Calculated properties

compound; symmetry; method; remark; calculated exciton binding energy E_b accounted for in the optical band gap [eV]
AgCd₂InS₄; I4̄2m, #121; the Wannier-Mott model (on r2SCAN's masses and permittivity); by the Wannier-Mott model; 0.04
MgCd₃Te₄; P4̄3m, #215; the Wannier-Mott model (on r2SCAN's masses and permittivity); by the Wannier-Mott model; 0.03
FeSi2; Cmce; the Wannier-Mott model (on r2SCAN's masses and permittivity); by the Wannier-Mott model; 0.01
AgMg₂InSe₄; Pmn2₁, #31; the Wannier-Mott model (on r2SCAN's masses and permittivity); by the Wannier-Mott model; 0.06